Calculated properties

Compound & Symmetry & Theory & Bulk modulus K [GPa] \\
\hline
CsLaSe2 & R-3m & r²SCAN+rVV10 & 36 \\